Simulation summary

1. CaGa2Se4 [I422]: r2SCAN+rVV10 CBM effective mass 0.33 m₀